## tetragonal MnNi2Cu (space group No. 139), (1 0 0)-oriented surface, 5.4 Å film
r2SCAN results
density of states within about 0.2 eV of the Fermi energy: 0.534 states/eV per atom
spin polarization around the Fermi energy: -38.86 %
maximum local spin moment: 4.082 μB

## Ti6Cu5Al (space group P4mm), neutral Al-on-Ti antisite (site 5 of 6), 48-atom cell, from the pure elements
PBEsol results
ΔEf: -0.14 eV

## B2 TiRu (space group No. 221), Ti-site La, 6.25% La
r2SCAN+SOC results
density of states within about 0.4 eV of the Fermi energy: 0.339 states/eV per atom

## tetragonal RuIrCu (space group No. 129), (0 0 1)-oriented surface, 10.8 Å film
HSE06 results
workfunction: 5.20 eV

## hexagonal LaZnSi (space group No. 194), Zn-site In, 1 in 12
SG4 results
remark: doubtful: it includes the strain energy of another functional's geometry
substitution energy: 0.22 eV

## tetragonal FeRh2Ge (space group No. 139), (1 0 0)-oriented surface, 7.9 Å film
LDA results
net magnetization: 0.89 μB/atom

## hexagonal TiMo7N8 (space group No. 187)
SCAN+rVV10 results
remark: doubtful: it includes the strain energy of another functional's geometry
ΔEf: -0.71 eV per atom

## orthorhombic YFO (space group No. 62), (1 0 0)-oriented surface, 8.3 Å film
HSE06 results
remark: doubtful: the run may have ended in a false, metastable or unconverged electronic or spin state
net magnetization: 0.87 μB/atom

## rhombohedral Ba2PbB6O12 (space group No. 148), Ba-site Rb, 1 in 4
HSE06 results
remark: doubtful: it includes the strain energy of another functional's geometry
substitution energy: 4.45 eV

## hexagonal NbCr6SnGe5 (space group No. 187)
r2SCAN results
cell volume per atom: 14.3 Å^3/atom

## monoclinic KC2N2I (space group No. 12), neutral vacancy on the K sublattice, 24-atom cell, from the pure elements
r2SCAN results
ΔEf: 5.57 eV

## tetragonal MgY4Ag5 (space group No. 123), neutral vacancy on the Ag sublattice (site 3 of 3), 40-atom cell, from the pure elements
r2SCAN results
ΔEf: 1.37 eV

## hexagonal SrGa5 (space group No. 191), (11-20)-oriented surface, 6.8 Å film
r2SCAN results
density of states within about 0.2 eV of the Fermi energy: 0.298 states/eV per atom

## Cu2Al5, (101) film, about 8 Å thick, with Co for the outermost Cu
r2SCAN results
calculated bandgap energy: 0.00 eV

## orthorhombic TiGeO4 (space group No. 26), O-site Cl (next to 2 Ge and 1 Ti), 1 in 16
r2SCAN50 results
remark: doubtful: a hybrid seldom loses a moment, so this one has probably kept a false state from its start
calculated largest spacing between adjacent energy levels near the Fermi level: 6.079 eV
calculated E_LUMO − E_HOMO: 0.000 eV
total magnetic moment per cell: 0.000 μB
maximum local spin moment: 0.000 μB

## SbPbF7 (space group P-1), In substituting for Pb, 1 in 4
DD-r2SCANH results
calculated E_LUMO − E_HOMO: 4.089 eV
total magnetic moment per cell: 1 μB
maximum local spin moment: 0.583 μB

## monoclinic B8As3P5 (space group No. 8)
PBEsol+D3 results
remark: doubtful: it includes the strain energy of another functional's geometry
enthalpy of mixing ΔH_mix from the P63mc end members BP and BAs: 8.525 meV per atom

## YSc2WHf3N8 (space group C2/m)
MACE-MPA-0 (machine-learned potential) results
VRH shear modulus G: 132.8 GPa
polycrystalline Young's modulus (Hill): 327.7 GPa
highest zone-center phonon frequency of the computed cell: 623.1 cm^-1
enthalpy of mixing ΔH_mix from the R-3m end members Sc3WHf3N8 and Y3WHf3N8: 17.26 meV per atom
Poisson's ratio (Hill): 0.233
polycrystalline longitudinal elastic wave velocity vl: 6.497 km s⁻¹

## CaLaInGa (space group F-43m), (110) surface, 10.7 Å film
vdW-DF results
remark: doubtful
density of states within about 0.2 eV of the Fermi energy: 0.735 states/eV per atom

## tetragonal Na2HgSnSe4 (space group No. 82), Hg-site Ga, 1 in 4
HSE06 results
remark: doubtful: it relaxed to a cell whose proportions differ from the given one's by over 8%
calculated largest spacing between adjacent energy levels near the Fermi level: 1.904 eV
calculated E_LUMO − E_HOMO: 0.000 eV

## Sc6Ru5Ge (space group Immm), neutral Ge-on-Ru antisite (site 3 of 3), 24-atom cell, from the pure elements
r2SCAN results
ΔEf: -0.77 eV

## BaCF (space group C2/m), As substituting for C, 1 in 8
HSE06 results
calculated largest spacing between adjacent energy levels near the Fermi level: 2.166 eV
calculated E_LUMO − E_HOMO: 0.717 eV
total magnetic moment per cell: 1 μB
maximum local spin moment: 0.280 μB

## orthorhombic Ba2Au5As3 (space group No. 21), Au-site Zn (site 4 of 4), 1 in 15
optB88-vdW results
density of states within about 0.4 eV of the Fermi energy: 0.338 states/eV per atom

## tetragonal AgCuIn2S4 (space group No. 121)
N12 results
ΔEf: -0.39 eV per atom

## tetragonal NbPt6In (space group No. 123)
r2SCAN results
density of states within about 0.4 eV of the Fermi energy: 0.350 states/eV per atom

## La3Ru2Sn7 (space group P2/m), Al substituting for Sn (site 2 of 4), 1 in 14
r2SCAN results
substitution energy: 0.36 eV

## tetragonal Ca6AuAg (space group No. 139), (1 0 0)-oriented surface, 13.0 Å film
PBEsol results
workfunction: 2.88 eV

## MgCd2Cl6, neutral vacancy on the Cl sublattice (next to 1 Cd and 2 Mg) in a sheet, 27-atom cell, from the pure elements
PBEsol results
ΔEf: 3.67 eV

## monoclinic SrScAgTe3 (space group No. 11), Ag-site Cu, 1 in 4
HISS results
calculated largest spacing between adjacent energy levels near the Fermi level: 1.301 eV
calculated E_LUMO − E_HOMO: 1.301 eV

## hexagonal Y6Cu6Te2Se (space group No. 189)
r2SCAN results
calculated density: 6.107 g/cm³
average distance from each atom to its closest neighbor: 2.750 Å
unit cell dimension a: 7.109 Å
lattice constant c: 7.758 Å
average distance between Te and its 6 nearest neighbours: 3.150 Å
average distance between Se and its 6 nearest neighbours: 3.070 Å

## tetragonal Ca3ZrPd4 (space group No. 123), Zr-site Hf, 1 in 4
r2SCAN results
unit cell dimension a: 3.429 Å
lattice constant c: 14.28 Å
average bond length at the dopant site (8 nearest neighbors): 2.799 Å
volume change per atom: -0.225 %

## monoclinic W2S5O (space group No. 12)
PET-OMAD-S (machine-learned potential) results
remark: doubtful: it relaxed to a cell whose proportions differ from the given one's by over 8%
VRH shear modulus G: 17.01 GPa
polycrystalline Young's modulus (Hill): 43.48 GPa
highest zone-center phonon frequency of the computed cell: 746.0 cm^-1
enthalpy of mixing ΔH_mix from the P4/nmm end members WO3 and WS3: 5.942 meV per atom
Poisson's ratio (Hill): 0.278
polycrystalline longitudinal elastic wave velocity vl: 3.468 km s⁻¹